Calculated properties

With r²SCAN, we obtain for Ti3Co2RuSi3 [Amm2] (remark: doubtful: two programs disagree under PBEsol) an Im(ñ) at 589 nm of 3.570.
Calculations on C<sub>22</sub>H<sub>12</sub>Te<sub>4</sub> [P-1, triclinic] with LDA (remark: doubtful) yield a hole effective mass (harmonic mean over directions) of 2.512 m_0.
Calculations on Zn<sub>4</sub>Ga<sub>2</sub>N [I4<sub>1</sub>/amd, tetragonal] with optB88-vdW (remark: doubtful: it includes the strain energy of another functional's geometry) yield an E<sub>f</sub> of 0.11 eV/atom.
With r2SCAN+rVV10, we obtain for C<sub>7</sub>H<sub>8</sub>Te [P2<sub>1</sub>, monoclinic] (fixed C<sub>7</sub>H<sub>8</sub>Se cell) a computed lowest direct band-gap energy E<sub>dir</sub> of 2.718 eV.
With GGA-PBEsol, we obtain for Ga<sub>2</sub>B<sub>4</sub>As<sub>3</sub>Sb<sub>3</sub> [P3m1, trigonal] a modulus of rigidity (Hill average) of 67.02 GPa, an E<sub>VRH</sub> of 162.3 GPa, a C<sub>11</sub> of 189.1 GPa, a C<sub>12</sub> of 46.28 GPa and a C<sub>13</sub> of 38.29 GPa.
With r²SCAN, we obtain for Ru2CuNiAl4 [P4mm] a C<sub>33</sub> of 212.6 GPa, a C<sub>44</sub> of 113.9 GPa, a Poisson's ratio (Voigt–Reuss–Hill average) of 0.315, a longitudinal acoustic velocity (polycrystalline average) of 6.358 km/s, a S-wave velocity of the polycrystalline material of 3.305 km/s and a Debye characteristic temperature from elastic data of 470.1 K.
Calculations on indium(I) chloride [Fm-3m, cubic] with HSE yield a computed lowest direct band-gap energy E<sub>dir</sub> of 2.194 eV.
Calculations on Co<sub>3</sub>Ni<sub>5</sub> [I-4m2, tetragonal] (fixed Rh<sub>3</sub>Ni<sub>5</sub> cell) with PBEsol+DMFT yield a computed electronic band gap of 0.00 eV.